Simulation summary

Compound	Space group	Case	Method	ΔE_sub [eV]
KNa4CuO2Se	P4/mmm	Sb substituting for Se, 1 in 4	r2SCAN meta-GGA	3.15